First-principles data

At the optB88-vdW level, RuB (Immm) shows a density of states within about 0.4 eV of the Fermi level of 0.350 states/eV per atom.
According to HSEsol, C substituting for N (site 2 of 2) in Ti4N3 (I4/mmm) (16.7% C) has a density of states within about 0.4 eV of the Fermi level of 0.417 states/eV per atom.
According to DFT (PBEsol), monoclinic La2Zn5Sn (P21/m, #11) has a density of states within about 0.4 eV of the Fermi level of 0.482 states/eV per atom.
At the r2SCAN meta-GGA level, SrHg3 (P63/mmc) shows a density of states within about 0.4 eV of the Fermi level of 0.523 states/eV per atom.
At the HSE06 hybrid DFT level, a H substitutional on O (site 2 of 3) in tetragonal Ti8CO4 (P-4m2, #115) (on 1 of 8 sublattice sites) (remark: doubtful: the average over energy may be far from the value at the Fermi level itself, and can even change the other way) shows a density of states within about 0.4 eV of the Fermi level of 0.463 states/eV per atom.
According to r2SCAN meta-GGA, As substituting for O (site 2 of 3) in Ruddlesden–Popper Sr3V2O7 (I4/mmm) (1 in 28) (remark: doubtful: the cells may be in different spin or electronic states, so their differences needn't come from the stated change) has a density of states within about 0.4 eV of the Fermi level of 0.214 states/eV per atom.
According to r2SCAN meta-GGA, As substituting for Ru in B2 RuAl (Pm-3m) (1 in 16) has a density of states within about 0.4 eV of the Fermi level of 0.565 states/eV per atom.
At the HSE06 hybrid DFT level, a neutral vacant Ti site in trigonal HfTiGe (P31m, #157) (simulation box of 27 atoms) shows a density of states within about 0.4 eV of the Fermi level of 0.522 states/eV per atom.
According to HSE06 hybrid DFT, a neutral Ca-on-Au antisite in CaAuF4 (I4/mcm) (24-atom cell) (remark: doubtful: the average over energy may be far from the value at the Fermi level itself, and can even change the other way) has a density of states within about 0.4 eV of the Fermi level of 0.322 states/eV per atom.
According to DFT (PBEsol), triclinic AgGeSiP3 (P1, #1) has a density of states within about 0.4 eV of the Fermi level of 0.148 states/eV per atom, a shear modulus (Hill average) of 35.61 GPa, a Young's modulus (Hill average) of 93.91 GPa, a Poisson's ratio (Hill average) of 0.319, a longitudinal speed of sound in a polycrystal of 5.639 km/s and a transverse speed of sound in a polycrystal of 2.910 km/s.
At the r2SCAN meta-GGA level, Fe4Ir4Mn4AlGa3 (P-43m) shows a density of states within about 0.4 eV of the Fermi level of 0.662 states/eV per atom, a spin polarisation near the Fermi level of -48.97 %, a highest zone-centre vibration of the computed cell of 330.6 cm⁻¹, a largest spin moment on one atom of 3.661 μB, an orbital moment of the most magnetic element of 0.050 μB and an energy of mixing from FeIrMnGa and FeIrMnAl in the F-43m structure of -1.889 meV/atom.
At the mBEEF level, a neutral vacant Ag site in hexagonal AgGa3Al (P63mc, #186) (simulation box of 40 atoms) (remark: doubtful) shows a density of states within about 0.4 eV of the Fermi level of 0.336 states/eV per atom.
At the TPSS level, trigonal BaSi2 (P-3m1) shows a density of states within about 0.4 eV of the Fermi level of 0.308 states/eV per atom.
At the HSE06 hybrid DFT level, neutral antisite Sb on the In sublattice (site 3 of 6) in trigonal In6P2As3Sb (P3m1, #156) (simulation box of 36 atoms) shows a density of states within about 0.4 eV of the Fermi level of 0.360 states/eV per atom.
According to r2SCAN meta-GGA, Ir3Ni7 (C2/m) has a density of states within about 0.4 eV of the Fermi level of 1.581 states/eV per atom.
According to DFT (PBEsol), orthorhombic Y4BSe3 (Cmmm, #65) has a density of states within about 0.4 eV of the Fermi level of 0.303 states/eV per atom, a shear modulus (Hill average) of 54.41 GPa, a Young's modulus (Hill average) of 134.1 GPa, a Poisson's ratio (Hill average) of 0.232, a longitudinal speed of sound in a polycrystal of 5.252 km/s and a transverse speed of sound in a polycrystal of 3.103 km/s.
At the vdW-DF2 level, a neutral interstitial N atom in tetragonal TaMnNi14 (P4/mmm, #123) (simulation box of 32 atoms) shows a density of states within about 0.4 eV of the Fermi level of 1.308 states/eV per atom, a spin polarisation near the Fermi level of -26.51 %, a net spin moment of the cell of 13.34 μB and a largest spin moment on one atom of 3.132 μB.
At the optB88-vdW level, tetragonal Ca4Ni3Bi8 (P-4m2, #115) shows a density of states within about 0.4 eV of the Fermi level of 0.676 states/eV per atom.
At the HSE06 hybrid DFT level, an As substitutional on Ge in hexagonal HfPdGe (P63mc, #186) (on 1 of 12 sublattice sites) shows a density of states within about 0.4 eV of the Fermi level of 0.227 states/eV per atom.
At the HSE06 hybrid DFT level, a neutral interstitial C atom in monoclinic La4IrPdTe2 (P2/m, #10) (simulation box of 32 atoms) shows a density of states within about 0.4 eV of the Fermi level of 0.457 states/eV per atom.
According to r2SCAN meta-GGA, an As substitutional on Si (site 6 of 8) in rhombohedral Mo2Co2Ni3Si8 (R3m, #160) (on 1 of 24 sublattice sites) has a density of states within about 0.4 eV of the Fermi level of 0.440 states/eV per atom.
At the BEEF-vdW level, CaLaPdCu (Amm2) shows a density of states within about 0.4 eV of the Fermi level of 0.713 states/eV per atom.
According to DFT (PBEsol), a neutral Ni vacancy in CoNiGe4 (Fmmm) (24-atom cell) has a density of states within about 0.4 eV of the Fermi level of 0.417 states/eV per atom.
At the HISS level, neutral interstitial Ge in monoclinic Au4GeBi2 (P21/m, #11) (simulation box of 28 atoms) shows a density of states within about 0.4 eV of the Fermi level of 0.304 states/eV per atom.
At the HISS level, a neutral Cu-on-Pt antisite (next to 4 Cu and 8 Pt) in ZrPt6Cu (P4/mmm) (32-atom cell) shows a density of states within about 0.4 eV of the Fermi level of 0.528 states/eV per atom.
At the DFT (PBEsol) level, neutral antisite Co on the Cu sublattice in rhombohedral CoCuO3 (R-3, #148) (simulation box of 40 atoms) shows a density of states within about 0.4 eV of the Fermi level of 0.787 states/eV per atom, a spin polarisation near the Fermi level of -4.47 %, a net spin moment of the cell of 1.984 μB and a largest spin moment on one atom of 0.414 μB.
According to AM05, orthorhombic Ba6Mg5Ag (Cmmm, #65) has a density of states within about 0.4 eV of the Fermi level of 0.879 states/eV per atom.
At the r2SCAN meta-GGA level, a neutral vacant W site (site 1 of 2) in trigonal TiWN2 (P3m1, #156) (simulation box of 32 atoms) shows a density of states within about 0.4 eV of the Fermi level of 0.482 states/eV per atom.
At the r2SCAN meta-GGA level, Mn substituting for Ta (site 2 of 2) in TaZn3 (P63/mmc) (1 in 12) shows a density of states within about 0.4 eV of the Fermi level of 0.338 states/eV per atom, a spin polarisation near the Fermi level of 4.47 %, a net spin moment of the cell of 2.523 μB and a largest spin moment on one atom of 3.563 μB.
According to HSE06 hybrid DFT, Ag substituting for Mg (site 2 of 5) in Mg15Sb (P-6m2) (1 in 45) has a density of states within about 0.4 eV of the Fermi level of 0.329 states/eV per atom.
At the vdW-DF2 level, Sn substituting for Si (4-fold site) in Mo2CoNiSi2 (R3m) (1 in 8) shows a density of states within about 0.4 eV of the Fermi level of 0.961 states/eV per atom.
According to BEEF-vdW, Re substituting for Mn in L12 Mn3Ge (Pm-3m) (1 in 24) has a density of states within about 0.4 eV of the Fermi level of 1.102 states/eV per atom, a spin polarisation near the Fermi level of -20.80 %, a net spin moment of the cell of 54.94 μB and a largest spin moment on one atom of 2.616 μB.